Within MACE-MPA-0 (machine-learned potential), Al3Co2W3 (No. 189) (+1.2% biaxial strain in the (11-20) plane) is found to have an average volume per atom of 14.2 A^3/atom.